rev-vdW-DF2 gives ScGeBiTe4 (space group R3m) an electron effective mass m* of 0.50 mₑ.
r²SCAN+D3(BJ) gives Au2AsPO8 (space group C2) an electron effective mass m* of 2.68 mₑ.
HSE06 predicts that ordered CdSiAs1.5P0.5 (space group C2) has an electron effective mass m* of 0.15 mₑ.
LDA (VWN) predicts that KNa2P (space group Fm-3m) has an electron effective mass m* of 0.10 mₑ.
TM predicts that CdMn2Br6 (space group C2/m) has an electron effective mass m* of 1.66 mₑ.
PBEsol predicts that LiBS2 (space group I-42d) has an electron effective mass m* of 0.41 mₑ.
rVV10 predicts that ordered GaTe0.25Se0.25S0.5 (space group Pm) has an electron effective mass m* of 0.12 mₑ.
PBEsol gives Ag2InGaGeO6 (space group C2) an electron effective mass m* of 0.39 mₑ.
GAM gives Zn5SSe3Te (space group R3m) an electron effective mass m* of 0.12 mₑ.
r2SCAN predicts that BeGeN2 (space group I-42d) has an electron effective mass m* of 0.37 mₑ.
PBEsol gives LaBiIn2O6 (space group Pmn21) an electron effective mass m* of 1.00 mₑ.
PBEsol gives CaHe2ZrF6 (space group Fm-3m) (remark: doubtful) an electron effective mass m* of 2.78 mₑ.
AM05 gives CsRbMgFeH6 (space group P3m1) (remark: doubtful) an electron effective mass m* of 2.25 mₑ.
r2SCAN gives Pt4Se3SO16 (space group Imm2) an electron effective mass m* of 0.54 mₑ.
LDA predicts that Fr3KBr4 (space group Cmmm) has an electron effective mass m* of 0.34 mₑ.
PBEsol gives BeZnS2 (space group Cm) (remark: doubtful) an electron effective mass m* of 0.39 mₑ.
LAK gives BaSrBiCl (space group Cm) (remark: doubtful) an electron effective mass m* of 0.44 mₑ.
rVV10 gives a freestanding sheet of Bi2STeI2 (space group Pm) (thickness 1 layer) an electron effective mass m* of 0.24 mₑ.
r2SCAN gives CsLiSeO4 (space group F-43m) an electron effective mass m* of 0.63 mₑ.
PBEsol gives GaAl2As3 (space group Cmc21) an electron effective mass m* of 0.29 mₑ.
PBEsol gives TlHgInCl6 (space group P312) an electron effective mass m* of 0.66 mₑ.
vdW-DF-C09 gives Ga2SiTe (space group I-42d) (remark: doubtful) an electron effective mass m* of 0.16 mₑ.
AM05 predicts that LaInZnTe2Se (space group Pm) has an electron effective mass m* of 0.28 mₑ.
PBEsol gives CaMg2S3 (space group P-3m1) an electron effective mass m* of 0.47 mₑ.
r²SCAN+rVV10 gives C7NH3Se (space group P1) (remark: doubtful) an electron effective mass m* of 0.45 mₑ.
r²SCAN+rVV10 gives Fr2Ni3S4 (space group Fmmm) (remark: doubtful) an electron effective mass m* of 1.00 mₑ.
HSEsol predicts that SrBiO2Cl (space group P21/m) has an electron effective mass m* of 0.83 mₑ.
OFR2 predicts that ordered Rb0.5K2.5P (space group P3m1) (remark: doubtful: the gap is so narrow that the bands may be inverted) has an electron effective mass m* of 0.13 mₑ.
r²SCAN+D4 gives Ga2AlBAs4 (space group R3m) an electron effective mass m* of 0.12 mₑ.
r2SCAN predicts that Hf2Ni2GaBi (space group I-42d) has an electron effective mass m* of 0.55 mₑ.
r2SCAN gives CdIn2SiAs4 (space group I-42m) an electron effective mass m* of 0.04 mₑ.
r2SCAN gives Mg6S4TeSe (space group P1) an electron effective mass m* of 0.26 mₑ.